CHC overlayer on the Si-terminated (011) face of IrSi (b < a < c axis setting), 1.57 nm² surface supercell / r²SCAN+rVV10//rev-vdW-DF2 (remark: not checked against measurements; lies above a mixture of thinner and denser layers in rev-vdW-DF2) / ΔEf per adsorbate at 8.9 nm^-2 vs. CH4(g) and H2(g), mean 4.07 eV
Rh3P2 (P-4m2), r²SCAN geometry / r²SCAN + Boltzmann transport with a constant relaxation time (remark: this method missed its lab check on Hall coefficients for a constant mean free path; the lattice has imaginary phonons at 295 K in one or more functionals) / weak-field ordinary Hall coefficient at 295 K with the magnetic field along the a axis 0.608 ×10⁻¹⁰ m³/C / low-field ordinary Hall coefficient RH at 295 K for B ∥ c -1.00 ×10⁻¹⁰ m³/C / ordinary RH at 295 K (low-field limit, directional average, negative if electron-like) 0.070 ×10⁻¹⁰ m³/C
monoclinic HfO2 (P21/c), Au on Hf's site, charge -1 / DFT-r2SCAN (remark: such values missed their lab check) / O 1s binding-energy shift from the defect-free crystal in the initial-state approximation (average of 2 atoms 2.0 Å from the defect center, 3rd highest shift of 3 distinct groups at that distance) 0.48 eV / initial-state O 1s core-level shift (ΔBE) from pristine bulk for one atom in the shell 2.0 Å from the defect center, ranked 2nd of the shell's 3 site classes by decreasing value 0.59 eV / initial-state O 1s BE shift vs. pristine bulk (one atom at 2.0 Å from the defect center, highest-valued of 3 distinct environments there) 0.76 eV / ΔEB(O 1s) w.r.t. perfect bulk (initial-state approx., 1 atom, 2.9 Å from defect center) -0.89 eV / initial-state chemical shift of the oxygen 1s binding energy, referenced to the perfect host, for the atom with the 3rd highest value among 3 distinct kinds located 3.0 Å from the centre of the defect -0.96 eV / initial-state O 1s core-level shift (ΔBE) from pristine bulk for one atom in the shell 3.0 Å from the defect center, ranked 2nd of the shell's 3 site classes by decreasing value -0.78 eV
amorphous InGaZnO4 (cooled at 270 K/ps), O atom (bonded to 1 In, 1 Ga and 2 Zn; 2.80 Å from the defect) at an O vacancy (charge 0; the missing O was bonded to 2 Ga and 1 Zn; nearest metals Zn at 1.6 Å, Ga at 1.8 Å, Ga at 1.8 Å, Zn at 3.2 Å and In at 3.4 Å) / HSE06 on r²SCAN geometries (remark: such values missed their lab check; a learned potential made the glass) / oxygen-17 quadrupolar coupling C_Q 2.68 MHz
gaseous SbCl2(NHMe), name: dichloro(methylamido)antimony / B2GP-PLYP-D3(BJ)//ωB97X-D3(BJ) (remark: not checked against measurements) / IE_v 9.45 eV / EA_ad 1.52 eV / vertical detachment energy of the anion 2.72 eV
CH3C(CH2)NC(CH2)N adsorbed on the Ni/Si termination of NiSi(111) / optB88-vdW//rev-vdW-DF2 (remark: the same calculation in rev-vdW-DF2 missed its lab check) / E_form (ref. CH4(g), NH3(g), H2(g)) 4.09 eV
Cu-for-Ti substitution in amorphous TiSi, averaged over sites / DFT-r2SCAN (remark: not checked against measurements; a learned potential made the glass) / E_sub with μ_Cu and μ_Ti set to the bulk elements 1.55 eV
intermediate in the aqueous cleavage of the Si-Si bond of Si(SiH3)(PH2)(OH)-SiH3 (a cluster model of silicon with phosphorus) by HF2⁻, 3 further explicit waters, etchant at 1 mol/L, associative path; at this point: adduct / ωB97M-V/SMD//B3LYP-D4 / Wiberg bond index of the Si–Si bond to the leaving group 0.92 / q_IAO(central Si) 0.85 e / IAO partial charge of the leaving silicon atom 0.33 e / Wiberg bond index of the newly formed Si–F bond 0.36
Σ13 (320)[001] symmetric tilt grain boundary in fluorite CoSi2 / r²SCAN + Landauer transport (remark: this method missed its lab check on pure metals' clean boundaries; a lower structure may exist; may depend on the cell's size) / spin-up specific resistance 4.22 fΩ m² / specific resistance, ↓ spin channel only 3.76 fΩ m²
H–Si(111) (one H on each surface Si), ordered monolayer of the alkene C6H12 (Si-H* + R-CH=CH2 → Si-CH2CH2R*, R = butyl) / rev-vdW-DF2 (remark: this kind of calculation missed its lab check) / surface coverage that minimizes the energy per molecule (out of 3.13, 3.91 and 5.21) 3.91 molecules/nm²
Ru2Al3 (I4/mmm), O migration by the interstitial mechanism, at the highest saddle for diffusion within the (001) plane, O next to 4 Al and 2 Ru / DFT-r2SCAN / vibrational quantum of O for the lower of two modes orthogonal to the reaction coordinate (rigid host) 40 meV / ħω of O (stiffer of two modes perpendicular to the path, fixed host) 75 meV
isolated As⁰–La⁰ atom pair, lowest electronic state found, unrestricted calculation / scalar-relativistic r²SCAN / ⟨S²⟩(R = 2.2 Å) 0.00
peroxide defect formed by hole self-trapping (charge state +2) in amorphous In-Ga-Zn-O (In:Ga:Zn = 4:1:1), within a few Å of a VBM O site, initial bond lengths: O–Zn 1.98 Å, O–In 2.05 and 2.13 Å / DD-PBE0 (remark: a learned potential made the glass; not checked against measurements, and a related check on crystals missed; a single hole may be bound too weakly; one site in one model) / effective electron correlation energy (U) -1.61 eV
an O vacancy holding one H in amorphous In-Ga-Zn oxide (In:Ga:Zn = 3:2:1), mean over 4 sites with 2 In + 2 Ga around the site / DFT-HSE06 (remark: a learned potential made the glass; not checked against measurements; leaves out levels buried in the valence band; some of its traps are shallow in r2SCAN, and may ionise in a larger cell) / occupied Kohn–Sham defect level relative to the CBM, q = -1 -0.91 eV
Si2N2O (Cmc21), vacancy of O, charge -1, spin 1/2, about C1 symmetry, nucleus: N with 3 Si at 1.71 to 1.84 Å, 1.84 Å from the atom with the most spin / DFT-HSE06 / PAW-sphere p spin population of the atom 0.015 electrons
the reaction Mo(CO)2* → Mo(CO)* + CO* on Mo/N-terminated β-Mo2N(001) / harmonic transition-state theory on optB88-vdW//rev-vdW-DF2 (remark: the same calculation in rev-vdW-DF2 missed its lab check on barriers; the saddle has no imaginary mode on a rigid slab) / log10 kb (s⁻¹ per site, unit coverages) at 300 °C 10.9
2D SnSe (monolayer, SnS prototype), at -2% strain along the armchair axis with the other axis held, uniform polarization reversal at fixed lattice / DFT-r2SCAN (remark: not checked against measurements) / energy barrier ΔE for ferroelectric switching 80.20 meV per 4-atom cell
gaseous CHF=CH, name: 2-fluorovinyl radical / r²SCAN-D4//ωB97X-D3(BJ) (remark: this method's mean absolute error is over its lab check's limit) / EA_ad 1.38 eV
a-Al2O3 with OH coverage of 7.2 nm⁻², surface Al atom (bonded to 5 O, and to N of the adsorbate; 1.9 Å below the adsorbate-free surface's top heavy atom) beside reacted Al(NMe2)3 (turned into C6H19AlN3 (with H from the slab, on Al and O)), surface coverage 0.90 nm⁻² / r²SCAN+rVV10 (remark: one small patch, and a learned potential made the glass; the surface is metastable, as it has a lower form; other products may be lower) / minimum bond distance r_min(Al–O) 1.83 angstrom / Al-O bond length (max) 2.12 angstrom / Al(surface)-N(adsorbate) bond distance 2.10 angstrom
gaseous MoI3⁺, triplet, cation of: molybdenum triiodide / ωB97X-D3(BJ) / shortest Mo–I bond length (central atom to ligand) 2.468 angstrom / maximum centre-to-ligand Mo–I distance 2.483 angstrom / smallest angle between two Mo–I bonds at the same Mo atom 113 degrees / maximum I-Mo-I angle 124 degrees
gaseous hafnium tetraiodide (HfI4), Hf atom (bonded to 4 I), isolated molecule / r²SCAN+rVV10 / d_Hf-I 2.66 angstrom
gaseous SnCl(OH)3⁺, doublet, cation of: chlorotrihydroxotin / ωB97X-D3(BJ) / maximum O-Sn-O angle 111 degrees
CuAl2 (I4/mcm), C_i diffusion, direction of minimum diffusivity, lying in the (001) plane / PBEsol + harmonic transition-state theory on rescaled r²SCAN geometries and vibrations (remark: not checked against measurements) / log10 of the diffusion coefficient in m²/s at 100 °C -30.9 / log10 of the diffusion coefficient in m²/s at 400 °C -19.6 / log10 of the diffusion coefficient in m²/s at 800 °C -14.4 / diffusion activation energy Q (from the slope of the Arrhenius plot at 400 °C) 1.87 eV / log10 of the diffusion pre-exponential factor D0 (m²/s) at 400 °C -5.6
Cl/Ge(001)-(2×1), Cl-covered everywhere but the reaction site, reaction SiCl2(g) → SiCl2* (addition to dangling bonds; the Si atom bridges the two sites) at the two atoms of one dimer (bare Ge and bare Ge), surface cell area 2.56 nm² / rev-vdW-DF2//r²SCAN+rVV10 (remark: not checked against measurements) / E(product) − E(separated reactants) -1.57 eV
Ni6 cluster on Mo(110), prior to any reaction with the substrate / r²SCAN+rVV10 (remark: this method missed its lab check) / energy of the heaped or upright form less the flat-lying form 1.24 eV
α-ZrPt, relaxed using the r2SCAN functional, a the shortest axis and b the longest / r²SCAN + Boltzmann transport with a constant mean free path (remark: this method missed its lab check; the lattice has imaginary phonons at 295 K in one or more functionals) / single-band carrier concentration at 295 K from the absolute value of the mean RH 2.41 ×10²² cm⁻³ / 295 K Hall mobility per nm of MFP 1.44 cm2/V·s
amorphous oxide of In and Zn in the atomic ratio 1:1, In atom (bonded to 6 O; 3.81 Å from the defect) at interstitial H (charge -1; as a hydroxyl; nearest metals Zn at 2.4 Å, Zn at 2.5 Å, In at 2.5 Å, In at 2.6 Å and In at 2.7 Å) / DFT-r2SCAN (remark: not checked against measurements; a learned potential made the glass; it may ionize in a larger cell; metals trap two of the electrons, and in HSE06 such forms are almost never as stable as charge +1; includes a lasting rearrangement of the glass; without the cell's charged background, about 0.2 eV higher per unit of positive charge; with the core hole its sign may differ) / ΔEB(In 1s, initial state) with respect to the pristine-film In average -0.18 eV / ΔEB(In 1s, initial state) with respect to the same site in the defect-free cell 0.03 eV
gas-phase dissociative ionization e⁻ + CuCp(PH3) → Cu(PH3)⁺ + Cp + 2 e⁻ / B2GP-PLYP-D3(BJ)//ωB97X-D3(BJ) (remark: not checked against measurements) / 0 K thermochemical limit for the reaction 9.61 eV
4H-SiC(0001) with one Si–OH bond at every outermost Si atom, band of the bend of OH bonded to Si (3 modes per cell) at the reacting site before the step O-H* + SiMe3(NMe2) → O-SiMe3* + HNMe2, 1.0 nm² supercell / rev-vdW-DF2 (remark: not checked against measurements; an idealized termination) / IR intensity per cell with the field normal to the surface 95 km/mol
4H-SiC (P63mc) with Te on 2.78% of the C sites (1.3×10²¹ cm⁻³), periodic array of neutral dopants, site beside 4 Si (hexagonal), at the undoped r2SCAN lattice, site symmetry m, no spin-orbit coupling / TASK on r²SCAN geometries (remark: not checked against measurements; another form is close in energy, and other methods may prefer it; the valence band edge is ill-defined) / calculated mean energy of the lowest impurity band in the gap (above the valence band edge) 0.13 eV / calculated bottom of the lowest impurity band in the gap (above the valence band edge) -0.25 eV / calculated top of the lowest impurity band in the gap (above the valence band edge) 0.53 eV / filling of the lowest impurity band in the gap 100 % / share on Te of the lowest impurity band in the gap 26 % / share on Te's neighbors of the lowest impurity band in the gap 7 %
anatase-type TiO2 containing 1 oxygen vacancy and 1 Ti-site Be for every 8 formula units, most stable ordering identified (P1), optimized at zero stress, undistorted anatase axes labeled so that a ≤ b, single-domain state at 0 K and fixed strain / DFT-PBEsol (remark: the same calculation in r2SCAN+rVV10 missed its lab check) / Tr(ε_static)/3 27.6 / total (electronic + ionic) dielectric constant along a 30.7 / static relative permittivity along the b axis 32.1 / static relative permittivity along the c axis 20.1
aqueous Si–O scission in a Si(OH)F2-OSiH3 cluster used to model SiO2 (H2O as the attacking species, H2PO4⁻ as the assisting anion), with 3 extra explicit water molecules and 1 M etchant, via an associative route / ωB97M-V/C-PCM//B3LYP-D4 (remark: this method missed its lab check) / ΔG‡ at 25 °C (maximum rise in G from the reactants or any prior minimum) 36.4 kJ mol⁻¹ / log10 of the Eyring rate constant per bond (s⁻¹) at 25 °C and 1 M etchant 6.4